Calculated properties

formula, symmetry, system, theory, result
AsSeTe, C2/m, -, r2SCAN+rVV10, formation enthalpy -0.04 eV atom⁻¹
Mg22SnTe24, Amm2, (001) surface, r2SCAN+rVV10, specific surface energy 0.57 J m-2
Ag(S8)2(AsF6), C2/c, (100) surface, RPBE, hydrogen adsorption energy calculated with the RPBE functional 0.44 eV
KTh2O2, I4/mmm, -, r2SCAN+rVV10, mass density 5.81 g/cc; energy above the lowest-energy combination of other phases 545 meV atom⁻¹; E_coh per atom 5.87 eV atom⁻¹; DOS at the Fermi level 0.70 per eV per atom
Ru15SbTi16, R3m, -, DFT (r2SCAN), formation enthalpy -0.75 eV atom⁻¹
Fe8BeBAs4, I422, -, DFT (r2SCAN), mass density 7.30 g/cc; energy above the lowest-energy combination of other phases 38 meV atom⁻¹; E_coh per atom 4.30 eV atom⁻¹; DOS at the Fermi level 0.55 per eV per atom
HfO8W2, P213, (1 0 0) facet, DFT (r2SCAN), ionisation energy 8.56 eV
Ni12SbSi3, Im-3m, -, DFT-PBEsol, G-modulus 105 GPa; Young's modulus E 273 GPa
As8B9Ge4N9Si4, P3m1, -, r2SCANh, net magnetization 0.00 μB/atom
Ca2O2Ru3Zr4, I4/mmm, (0 0 1) facet, DFT (r2SCAN), workfunction 3.52 eV
pyrite-type N2Re, -, -, DFT (r2SCAN), net magnetization 0.00 μB/atom
Ag2AuTaTe4, P-42m, -, HSE06 with spin-orbit coupling, calculated bandgap 1.53 eV
Cu2Ni4O12Te3, P-1, -, r2SCAN+U, mass density 5.91 g/cc; energy above the lowest-energy combination of other phases 43 meV atom⁻¹
C2TiW, P-6m2, -, DFT (r2SCAN), mass density 10.41 g/cc; E_coh per atom 7.39 eV atom⁻¹; DOS at the Fermi level 0.189 per eV per atom
VP2O7, I212121, -, DFT (r2SCAN), G-modulus 40 GPa; Young's modulus E 94 GPa
KRh2Sb2, I4/mmm, -, r2SCAN+rVV10, volume per atom 24.6 Å³/atom
LiBiMgMoO6, Pnma, -, "derived from HSE06, and from the study of self-trapping (r2SCAN, with the carrier's self-interaction removed), with any spin-orbit correction", "calculated bandgap with any SOC correction, minus the depth of the electron polaron level 2.27 eV"
BaBeHF3, Pnma, -, DFT (r2SCAN), formation enthalpy -3.07 eV atom⁻¹
H2S3Si2, Pnma, P dopant on a S site, "the study of a defect (r2SCAN+rVV10, along one configuration coordinate)", room-temperature linewidth of the acceptor emission band 0.40 eV; Huang–Rhys parameter S of the defect center 5.3
DyIn3O6, I212121, -, "the study of doping limits (r2SCAN, against HSE06's band edges)", "lowest Fermi level attainable by p-type doping, referenced to the VBM 1.06 eV"
O12Ru2Sr7, Pbam, -, DFT-PBEsol, net magnetization 0.00 μB/atom
Fe4MnNSe4, P2/c, -, DFT (r2SCAN), largest local moment 3.75 μ_B; magnetization 0.00 T
In3Mg2N4Na2Zr8, P3m1, -, DFT (r2SCAN), volume per atom 19.3 Å³/atom
Co2N3Si, Cmc21, -, DFT (r2SCAN), net magnetization 0.00 μB/atom